Simulation summary

B2 MgSc in Pm-3m was studied in LDA, where its density of states within about 0.4 eV of the Fermi level equals 1.117 states/eV per atom.